First-principles data

PdAlPaO6 [P312, trigonal] / DFT (r2SCAN) / NN Al–O separation 1.90 Å / NN Pd–O separation 1.99 Å / NN Pa–O separation 2.20 Å
MnCuAu6 [C2/m, monoclinic] / DFT (r2SCAN) / NN Cu–Au separation 2.81 Å / first-neighbor distance r(Au–Au) 2.82 Å / NN Mn–Au separation 2.86 Å
Ba2InBiO [P21/m, monoclinic] / r²SCAN+rVV10 / NN In–O separation 2.16 Å / NN Ba–O separation 2.46 Å / NN In–Bi separation 3.08 Å
PuMn2Si2 [I4/mmm, tetragonal] / DFT (r2SCAN) / first-neighbor distance r(Si–Si) 2.37 Å / NN Mn–Si separation 2.47 Å / NN Pu–Si separation 3.08 Å